Calculated properties

La2RuC4 (space group Ibam) | r2SCAN | number of 2p electrons per carbon atom in filled states: 3.1 | centroid of the occupied C 2p PDOS (EF = 0): -4.57 eV
Hf2IrPd (space group Fm-3m), 193Ir Mössbauer spectrum | r2SCAN | Ir Mössbauer shift δ (w.r.t. Ir metal): 2.09 mm/s | quadrupole splitting ΔEQ of Ir: 0.00 mm/s
Lu4CoB13 (space group P4/mnc) | r2SCAN | number of 2p electrons per boron atom in filled states: 2.4 | centroid of the occupied B 2p PDOS (EF = 0): -4.60 eV
TmWO4Br (space group P-1) | r2SCAN | m*h,a: 0.38 m_e
Sc4Sr3O9 (space group R3) | r2SCAN | single-crystal elastic constant C11: 246 GPa | single-crystal elastic constant C12: 103 GPa | single-crystal elastic constant C13: 60.8 GPa | single-crystal elastic constant C33: 259 GPa | single-crystal elastic constant C44: 42.7 GPa | single-crystal elastic constant C14: -3.8 GPa
LaK2IO6 (space group Fm-3m) | r2SCAN | nearest-neighbour I–O distance: 1.88 Å | nearest-neighbour La–O distance: 2.36 Å | nearest-neighbour K–O distance: 3.01 Å
ScCeCl5 (space group P21/m) | r2SCAN+U | m(Ce): 1.19 Bohr magnetons | m(Sc): 0.38 Bohr magnetons
K4Na2Fe(HF2)3F6 (space group P2) | r2SCAN+U | magnetization: 0.20 T
Al2LaSr2Sb4 (space group C2/m) | r2SCAN+rVV10 | atomic volume: 31.0 A^3/atom
Ga2IrRhFe2Ti2 (space group P-4m2) | r2SCAN | number of 5d electrons per iridium atom in filled states: 8.0 | centroid of the occupied Ir 5d PDOS (EF = 0): -3.95 eV | number of 4s electrons per gallium atom in filled states: 1.2 | centroid of the occupied Ga 4s PDOS (EF = 0): -8.04 eV | number of 4p electrons per gallium atom in filled states: 2.5 | centroid of the occupied Ga 4p PDOS (EF = 0): -4.14 eV
Zn6Cu5Pt (space group Immm) | r2SCAN | D(EF) with spin-orbit interaction: 0.26 per eV per atom | atomisation energy per atom including spin-orbit effects: 2.98 eV per atom
Au4Mg5 (space group P63/mcm) | r2SCAN | (ρλ)_max (worst transport axis): 16.3 ×10⁻¹⁶ Ω m²